Computed values

Formula & Symmetry & System & Functional & Remark & Surface energy [J/m2] \\
\hline
Mn1 N27 Sc18 Y8 (021) surface & C2/m & - & DFT (r2SCAN) & - & 2.03 \\
CaZnGe & P63/mmc & (11-28) surface & DFT (r2SCAN) & - & 0.93 \\
ullmannite-type IrSbSe (100) surface & P2$_{1}$3 & - & DFT (r2SCAN) & - & 1.19 \\
Sb1 Se3 Te1 (10-3) surface & P2$_{1}$/m & - & r2SCAN+rVV10 & perhaps lowered by a distortion & 0.18 \\
Ba1 Pd3 Zn2 (20-21) surface & P6/mmm & - & DFT (r2SCAN) & - & 1.07 \\
Ag2 Ba1 Te2 (111) surface & Pnma & - & DFT (r2SCAN) & - & 0.44 \\
Ge1 Sb3 Zr5 (0001) surface & P6$_{3}$/mcm & - & DFT (r2SCAN) & - & 1.38 \\
Ni3 Pd1 (001) surface & I4/mmm & - & DFT (r2SCAN) & - & 2.19 \\
Pd1 Ti4 Zn1 (102) surface & P4/mmm & - & DFT (r2SCAN) & - & 2.08 \\
Ga3 La2 Pd4 (041) surface & Cmce & - & DFT (r2SCAN) & - & 1.06 \\
Bi1 Ni15 Si24 (10-13) surface & P3m1 & non-spin-polarized & DFT (r2SCAN) & - & 1.23 \\
Ta3Ni7 & P-1 & (-321) surface, no spin & DFT (r2SCAN) & - & 2.66 \\
Ca2 S1 Se1 (112) surface & P-4m2 & - & r2SCAN+rVV10 & - & 0.62 \\
Nb4GaB & P4/mcc & (112) surface & DFT (r2SCAN) & - & 2.61 \\
Ag1 In1 S4 Zn2 (103) surface & I-4 & - & r2SCAN+rVV10 & - & 0.71 \\
Ba1 Ga2 Mg2 N4 (130) surface & P4/m & - & DFT (r2SCAN) & - & 1.10 \\